Simulation summary

1. Cu5SnSi in P4/mmm, -1% uniaxial strain along [110]: r2SCAN average volume per atom 13.9 Å³ per atom
2. trigonal BiSb5Se6Te3 in P3m1: optB88-vdW calculated band gap 0.56 eV
3. trigonal ZrSn2Se5Te in P3m1: r2SCAN+rVV10 calculated density 5.775 g/cm³, mean nearest-neighbour distance 2.739 Å, a 3.853 Å, unit-cell parameter c 19.04 Å, mean Zr-site bond distance (CN = 6) 2.707 Å
4. orthorhombic C8O4Te2 in Pnnm, +3% equibiaxial strain in (001): HSE06+D3 calculated band gap 1.74 eV
5. tetragonal VHfO4 in P-421m: LDA+U largest local magnetic moment (spin contribution) 1.002 μ_B
6. InSiO3 in P-31m, -3% uniaxial strain along [1-100], other dimensions held: evGW0@r2SCAN calculated minimum direct band gap 4.958 eV
7. monoclinic Sn4Cd2La3 in C2/m: optB88-vdW density of states within about 0.2 eV of the Fermi energy 0.470 states/eV per atom
8. tetragonal Ga7P5As2 in I-4m2: PBEsol heat of formation -0.37 eV per atom
9. WS3 in Pbcn, at 0.5 GPa: DD-r2SCANH calculated minimum direct band gap 1.287 eV
10. monoclinic Ga4Ba3Ge2 in C2/m: WC calculated band gap 0.00 eV
11. Mg2CdO3 in P2/m: HSE06 photon energy at which the absorption coefficient reaches 10 μm⁻¹ 4.524 eV, 589 nm reflectivity 9.175 %, 589 nm refractive index 1.869, optical extinction coefficient at a wavelength of 589 nm 0.000, 193 nm refractive index 2.096, optical extinction coefficient at a wavelength of 193 nm 0.450
12. Ag3InSnBi in R3, +1.5% shear strain between [0001] and [1-100]: PET-OMat-S (machine-learned potential) (remark: doubtful: the cells may differ in a second way, such as a distortion that only some of them made, so their differences needn't come from the stated change) energy relative to the unstrained structure 0.219 meV/atom, shear stress σ_s 0.091 GPa
13. delafossite silver aluminate in R-3m: r2SCAN electron effective mass 0.52 mₑ
14. Rh4CuAl5 in P4/mmm, -2.4% biaxial strain in the (001) plane: LAK (remark: doubtful) density of states within about 0.2 eV of the Fermi energy 0.230 states/eV per atom
15. trigonal Ca6SbP5 in P31m: PBEsol (remark: doubtful: the gap is so narrow that the bands may be crossed or inverted) calculated band gap 0.05 eV
16. wolframite-type gallium tantalate, +1% equibiaxial strain in (001): SG4 electron effective mass 0.90 mₑ